Simulation summary

formula; symmetry; system; functional; lowest optical phonon at the zone centre (negative if imaginary) [cm⁻¹]
LuNi₂Si₂; No. 139; -2% (001) biaxial strain; GGA-PBEsol; 145.0